DFT results

Task: estimate the r2SCAN+rVV10//rev-vdW-DF2 result for the Langmuir–Hinshelwood step BH3* + Cl* → BH2* + HCl* on the (111) surface of Rh precovered with 6.0 Cl per nm² (surface cell area 1.01 nm²) (remark: not checked against measurements; the slab's lower magnetic state isn't used).
Answer: ΔE_rxn (species adsorbed separately) 0.33 eV